DFT results

formula & symmetry & functional & unscreened intraband plasma energy [eV] & lowest unscreened intraband plasma energy over electric-field directions [eV] & lowest plasmon energy [eV] & LSPR quality factor −ε′/ε″ (λ = 633 nm) & solar absorptivity of the opaque material [%] & visible light transmittance of a 10 nm film [%] \\
\hline
La2Pt3InAl4 & P-4m2, #115 & r2SCAN & 4.12 & 2.52 & 13.99 & 0.25 & 41 & 32 \\